Computed values

Q: What does GGA-PBEsol give for ordered Sn0.5Si0.5O2 (Cmmm) (biaxial ε∥ = -1%, (010) plane)?
A: The energy relative to the unstrained structure is 4.978 meV/atom and the mean biaxial stress (tension positive) is -7.637 GPa.

Q: What does r2SCAN+D3(BJ) give for In8Te3Se3S2 (Pm) (+2% biaxial strain in the (001) plane)?
A: The energy relative to the unstrained structure is 5.724 meV/atom and the mean biaxial stress (tension positive) is 1.448 GPa.

Q: What does CHGNet 0.3.0+D3(BJ) (machine-learned potential) give for the copper silver bromide Cu3AgBr4 (P-43m) (biaxial ε∥ = +1%, (001) plane)?
A: The energy relative to the unstrained structure is -0.069 meV/atom and the mean biaxial stress (tension positive) is -0.002 GPa.

Q: What does PET-OMat-S (machine-learned potential) give for an ultrathin sheet of hafnium zirconium tin telluride HfZrSn2Te8 (biaxial strain ε∥ = +1.5%)?
A: The energy relative to the unstrained structure is 3.023 meV/atom and the mean in-plane 2D stress (positive = tensile) is 0.648 N/m.

Task: estimate the PET-OMat-S (machine-learned potential) result for anti-Ruddlesden-Popper Sr4Sb2O (I4/mmm) (+2.25% shear strain between [100] and [001]).
Answer: energy relative to the unstrained structure 1.178 meV/atom and σ_shear 0.544 GPa

Task: estimate the GFN1-xTB (tight binding) result for SnSiGe2 (P3m1) (-1.2% uniaxial strain along [11-20]).
Answer: energy relative to the unstrained structure 0.915 meV/atom and applied uniaxial stress (σ > 0 for tension) -0.890 GPa

Q: What does rev-vdW-DF2 give for WMo3Te8 (P-6m2) (+2.4% biaxial strain in the (0001) plane)?
A: The energy relative to the unstrained structure is 12.89 meV/atom and the mean biaxial stress (tension positive) is 3.350 GPa.

Q: What does PET-MAD-S 1.6 (machine-learned potential) give for GeSi2C2 (R3m) (biaxially strained by +1.6% in the (0001) plane, cell otherwise fixed)?
A: The energy relative to the unstrained structure is 7.201 meV/atom and the mean biaxial stress (tension positive) is 5.630 GPa.

Task: estimate the GGA-PBEsol result for the barium silver arsenide BaAgAs (P6_3/mmc) (biaxial ε∥ = -1.5%, (10-10) plane).
Answer: energy relative to the unstrained structure 4.040 meV/atom and mean biaxial stress (tension positive) -1.629 GPa

Task: estimate the GGA-PBEsol result for Ga3PSb2 (Imm2) (biaxial ε∥ = -3.6%, (010) plane).
Answer: energy relative to the unstrained structure 28.18 meV/atom and mean biaxial stress (tension positive) -4.833 GPa

Q: What does PBE+D3(BJ) give for the zirconium platinum sulfide ZrPtS4 (P2/m) (biaxial ε∥ = -2%, (100) plane)?
A: The energy relative to the unstrained structure is 7.724 meV/atom and the mean biaxial stress (tension positive) is -3.038 GPa.

Q: What does GGA-PBE give for GeSiCSn (P3m1) (biaxially strained by +2.4% in the (0001) plane, cell otherwise fixed)?
A: The energy relative to the unstrained structure is 14.73 meV/atom and the mean biaxial stress (tension positive) is 4.875 GPa.

Task: estimate the PET-OMat-S (machine-learned potential) result for C15 NbCr2 (Fd-3m) (biaxial ε∥ = +2%, (111) plane).
Answer: energy relative to the unstrained structure 9.029 meV/atom and mean biaxial stress (tension positive) 5.202 GPa

Q: What does rev-vdW-DF2 give for Pt3S4Se2 (P-3m1) (biaxial ε∥ = +3%, (0001) plane) (remark: doubtful: it includes the strain energy of another functional's geometry)?
A: The energy relative to the unstrained structure is 34.68 meV/atom.

Q: What does r²SCAN give for an ultrathin sheet of cadmium chloride CdCl2 (biaxial strain ε∥ = +2%)?
A: The energy relative to the unstrained structure is 3.182 meV/atom and the mean in-plane 2D stress (positive = tensile) is 0.809 N/m.

Task: estimate the PET-OMat-S+D3(BJ) (machine-learned potential) result for the tantalum oxide Ta2O5 (Cmmm) (biaxial ε∥ = -1%, (100) plane).
Answer: energy relative to the unstrained structure 4.227 meV/atom and mean biaxial stress (tension positive) -4.872 GPa

Q: What does DFT-LDA give for the hafnium titanium aluminum nitride HfTi3AlN3 (P-3m1) (under uniaxial strain of +3.6% in the [0001] direction)?
A: The energy relative to the unstrained structure is 14.03 meV/atom and the applied uniaxial stress (σ > 0 for tension) is 11.01 GPa.

Task: estimate the PET-OMat-S+D3(BJ) (machine-learned potential) result for Bi5SbSe2Te7 (P3m1) (biaxially strained by +1% in the (0001) plane, cell otherwise fixed).
Answer: energy relative to the unstrained structure 1.777 meV/atom and mean biaxial stress (tension positive) 0.864 GPa

Task: estimate the GGA-PBEsol result for ordered KCl0.5Br0.5 (R-3m) (biaxial ε∥ = +1.5%, (0001) plane).
Answer: energy relative to the unstrained structure 0.581 meV/atom and mean biaxial stress (tension positive) 0.343 GPa

Q: What does PET-MAD-S 1.6 (machine-learned potential) give for the titanium boride TiB (Pnma) (biaxial ε∥ = -2%, (001) plane)?
A: The energy relative to the unstrained structure is 11.48 meV/atom and the mean biaxial stress (tension positive) is -8.943 GPa.

Task: estimate the PET-OMat-S (machine-learned potential) result for MnVCS (P3m1) (-1.2% biaxial strain in the (0001) plane).
Answer: energy relative to the unstrained structure 3.476 meV/atom and mean biaxial stress (tension positive) -4.143 GPa

Q: What does MACE-MPA-0 (machine-learned potential) give for thortveitite-type In2Ge2O7 (C2/m) (sheared by +3.6% between the [100] and [010] axes)?
A: The energy relative to the unstrained structure is 2.498 meV/atom and the σ_shear is 1.636 GPa.

Q: What does PET-OMat-S (machine-learned potential) give for the iron aluminum fluoride FeAl2F9 (P-3m1) (biaxial ε∥ = -2%, (0001) plane)?
A: The energy relative to the unstrained structure is 5.465 meV/atom and the mean biaxial stress (tension positive) is -3.412 GPa.

Task: estimate the PET-OMAD-S (machine-learned potential) result for the cobalt nickel silicide CoNi3Si8 (P4/mmm) (biaxial ε∥ = +2%, (001) plane).
Answer: energy relative to the unstrained structure 6.796 meV/atom and mean biaxial stress (tension positive) 4.159 GPa

Q: What does GGA-PBEsol give for 4H-BaRuO3 (P63/mmc) (-1.5% biaxial strain in the (0001) plane)?
A: The energy relative to the unstrained structure is 5.190 meV/atom and the mean biaxial stress (tension positive) is -4.063 GPa.

Task: estimate the PET-MAD-S 1.6 (machine-learned potential) result for WMo2 (C2/m) (+5.4% shear strain between [010] and [001]).
Answer: energy relative to the unstrained structure 15.26 meV/atom and σ_shear 5.728 GPa

Q: What does PET-OMat-S (machine-learned potential) give for a sheet of GeSb2Te4 (+4% uniaxial strain along a shortest lattice vector, other dimensions held)?
A: The energy relative to the unstrained structure is 6.581 meV/atom and the uniaxial stress as force per unit width (positive for tension) is 2.281 N/m.

Task: estimate the rigid-ion Morse (force field) result for the barium strontium titanium oxide Ba2SrTi3O9 (P4mm) (biaxial ε∥ = +1%, (100) plane) (remark: doubtful).
Answer: energy relative to the unstrained structure 1.665 meV/atom and mean biaxial stress (tension positive) 2.094 GPa

Task: estimate the PET-OMat-S (machine-learned potential) result for orthorhombic MgGeN2 (Pna2_1) (biaxial ε∥ = -1.5%, (001) plane).
Answer: energy relative to the unstrained structure 5.740 meV/atom and mean biaxial stress (tension positive) -5.209 GPa

Q: What does GFN1-xTB (tight binding) give for the titanium oxide TiO2 (Fd-3m) (biaxial ε∥ = -2.4%, (001) plane)?
A: The energy relative to the unstrained structure is 4.479 meV/atom and the mean biaxial stress (tension positive) is -1.415 GPa.

Task: estimate the DFT-LDA result for Zr3GeO8 (I-42m) (+0.8% biaxial strain in the (001) plane).
Answer: energy relative to the unstrained structure 2.195 meV/atom and mean biaxial stress (tension positive) 4.149 GPa

Task: estimate the GGA-PBE result for GeSi3O8 (C2) (+3% biaxial strain in the (001) plane).
Answer: energy relative to the unstrained structure 3.999 meV/atom and mean biaxial stress (tension positive) 1.570 GPa